Calculated properties

crystal, case, theory, remark, Bader charge of the attacked Ge [e], Bader charge of the leaving O [e], Bader charge of the molecule's F [e], Bader charge of the transferred H [e]
GeO2 glass, "reaction Ge-O + HF → Ge-F + H-O of one molecule with one Ge-O bond, at one 1.76 Å bond picked as typical, with the attacked Ge bonded to O at 1.75, O at 1.76, O at 1.77 and O at 1.77 Å, and the leaving O to 2 Ge at an angle of 126° to the bond, at the transition state", r2SCAN+rVV10, a learned potential made the glass; the attacked bond doesn't fully break, 2.51, -1.25, -0.74, 0.67